CdZnSe2 [P3m1], (11-20) surface, 8.4 Å film by DFT-PBE → electron affinity 4.13 eV
HfSnO4 [Cmmm], (100) surface, 6.7 Å film by DFT-PBE → ionization potential 7.71 eV